Simulation summary

| Formula | Symmetry | Functional | Result |
|---|---|---|---|
| C10H16O4 | P2_1, monoclinic | r2SCAN + SOC | valence-band spin splitting 1 meV; conduction band spin-splitting energy 0.00 meV |
| C12H24CdCl6N4O2 | P-1, triclinic | r2SCAN + SOC | valence-band spin splitting 0.00 meV; k-linear spin-splitting coefficient of the valence band 0.00 eV Å; conduction band spin-splitting energy 0.00 meV; k-linear conduction-band spin-splitting coefficient 0.00 eV Å |